[HSE06 on r2SCAN geometries] amorphous InGaZnO4 quenched at 270 K/ps, In atom (bonded to 5 O; 3.94 Å from the defect) at an O vacancy holding two H (charge 0; as two H on metals; the missing O was bonded to 3 Zn; nearest metals Zn at 1.6 Å, Zn at 2.1 Å, Zn at 2.3 Å, Zn at 3.1 Å and In at 3.7 Å) (remark: such values missed their lab check, which had only other elements; a learned potential made the glass): ¹¹⁵In quadrupolar coupling constant C_Q = 299 MHz